Simulation summary

1. orthorhombic inverse perovskite Sr₃SiO: r²SCAN+rVV10 percent change of axes for 1 percent of volume (a) 0.38, percent change of axes for 1 percent of volume (b) 0.34, percent change of axes for 1 percent of volume (c) 0.29
2. hexagonal ZrO in P-62m: r²SCAN with spin–orbit coupling (remark: The undoped crystal's own electrons and holes change the coefficient by 10 μV/K or more up to 10²⁰ per cm³ at 300 K, up to 10²¹ at 600 K and up to 10²¹ at 900 K, and the second set's often at heavier doping and lower temperature too. Those values hang on the overlap, and on giving electrons and holes the same relaxation time. r2SCAN can close a real gap. HSE06 gives these bands no gap) undoped Seebeck coefficient with scattering by density of states (300 K) -77 μV/K, undoped Seebeck coefficient with scattering by density of states (600 K) -75 μV/K, undoped Seebeck coefficient with scattering by density of states (900 K) -60 μV/K
3. Li3NbO4 in P2/c: r2SCAN isochoric specific heat at 298 K 0.845 J/(g K)
4. BaAg₂MnS₄ in I222, #23: r2SCAN mean phonon frequency (Ag) 77 cm-1, mean phonon frequency (Ba) 80 cm-1, mean phonon frequency (Mn) 192 cm-1, mean phonon frequency (S) 199 cm-1
5. MgAl₁₀O₁₆ in R3m, #160, negative charge carriers (e⁻): HSE06 with spin–orbit coupling highest power factor over relaxation time (300 K) 2.6 ×10¹⁰ W/(m K² s), highest power factor over relaxation time (600 K) 7.2 ×10¹⁰ W/(m K² s), highest power factor over relaxation time (900 K) 13 ×10¹⁰ W/(m K² s)
6. BaCaMgSbAs in Cmc21: r²SCAN+rVV10 and r²SCAN largest longitudinal e 0.27 C/m², largest longitudinal d 5.1 pC/N, largest shear d 9.8 pC/N, size of hydrostatic d 1.5 pC/N, largest longitudinal g 34.0 mV m/N, largest thickness coupling k2 0.7 %
7. Ca2NiCoSi4O12 in C2, at 600 K: r²SCAN+U cubic forces at classical thermal displacements percent of harmonic 19, four phonon percent of heat carrying phonons scattering 14, tunnelling percent of conductivity 22
8. Y₆RuO₁₂ in R3̄, #148, at 600 K: r2SCAN median free path (heat carriers) 13 nm, median speed (heat carriers) 3.4 km/s, median lifetime (heat carriers) 3.3 ps